Computed values

Formula  Case  Functional  Remark  Result
β-Si3N4(0001) with 6.0 OH and 6.0 NH per nm²  etch step (*N)2(*NH)SiF + H2O(g) → (*N)(*NH)SiF(OH) + *NH (H2O breaking the Si-N back bond (to *N)), 1.50 nm² cell  r2SCAN+rVV10  the surface is metastable, as it has a lower form  equilibrium length of the product's new Si-O bond 1.65 angstrom; equilibrium length of the product's new N-H bond 1.01 angstrom
gaseous Fe(PF3)  name: (trifluorophosphine)iron  CCSD(T)//ωB97X-D3(BJ)  not checked against measurements; a ground state's spin is unsure; spin-contaminated  vertical electron affinity (VEA) 1.15 eV; AEA 1.39 eV
isolated neutral K–Fe diatomic system  pair potential normalized to the Coulomb repulsion of the bare nuclei, lowest electronic state obtained  scalar-relativistic r2SCAN  not checked against measurements  screening function χ at an internuclear separation of 0.2 Å 0.263; screening function χ at an internuclear separation of 0.25 Å 0.206; screening function χ at an internuclear separation of 0.3 Å 0.160; screening function χ at an internuclear separation of 0.35 Å 0.125; screening function χ at an internuclear separation of 0.4 Å 0.0994; screening function χ at an internuclear separation of 0.45 Å 0.0807
hydroxylated monoclinic ZrO2(-111), with 4.5 bridging OH per nm²  reaction O-H* + Zr(NMe2)4 → O-Zr(NMe2)3* + HNMe2 (Zr(NMe2)4 = tetrakis(dimethylamido)zirconium) at a full inhibitor layer of bis(dimethylamino)dimethylsilane (bound by SiMe2(NMe2)2 + H* → SiC4H12N* + C2H7N; 2.3 per nm²), 1.33 nm² cell  rev-vdW-DF2//r2SCAN+rVV10  not checked against measurements; from a constrained structure, not a true saddle; the reference layer relaxed to a lower form  apparent activation energy relative to the separated reactants 4.80 eV; surface reaction barrier starting from the adsorbed state 5.34 eV; shift of the transition-state energy by the inhibitor, inhibited less uninhibited surface, each at its best site 6.81 eV
the reaction NH3* → NH2* + H* on Rh(111) precovered with 6.0 N per nm²  1.01 nm² cell  r2SCAN+rVV10//rev-vdW-DF2  the same calculation in rev-vdW-DF2 missed its lab check on clean surfaces' barriers; the layer has a lower arrangement that the search missed; the slab's lower magnetic state isn't used  activation energy from the adsorbed reactant 1.89 eV; transition-state energy relative to the gas-phase reactant 0.34 eV; E_TS(covered) − E_TS(clean), both relative to the gas phase 0.23 eV
fluorinated monoclinic HfO₂(001) surface with 7.6 bridging F atoms per nm²  C atom (bonded to 3 H and O) of intact adsorbed MeOH, 0.95 nm⁻² coverage  HSE06 ΔSCF on r2SCAN+rVV10 geometries  its lab check passed, but had no case like this; one of several forms of this termination; the surface is metastable, as it has a lower form  E_B(C 1s) (adsorbate-free surface E_vac = 0, calibrated to one experimental line) 292.54 eV
hydrogen-covered silicon (110) surface  reaction SiCl4(g) + H* → SiCl3* + HCl(g) (exchange with a surface group; the two bonds swap partners) at a surface Si atom, surface supercell of 1.25 nm²  ωB97M-V//r2SCAN+rVV10 with a CCSD(T) cluster correction  not checked against measurements  E_ads of the unreacted molecule (negative = bound) -0.34 eV; net reaction energy including product desorption, from separated reactants to separated products 0.68 eV; E_rxn with the gaseous product still adsorbed, relative to the separated reactants 0.46 eV; energy needed to release the adsorbed product into the gas phase 0.22 eV
ClF₃ on Mo(110) precovered with 0.5 ML O in threefold hollow sites, (2×1) cell  coverage 0.89 per nm², reacted: split into Cl (on Mo) and 3 × F (on Mo), 3 Cl-F bonds opened  r2SCAN+rVV10  -  nonlocal correlation contribution to the adsorption energy (dispersion) -0.48 eV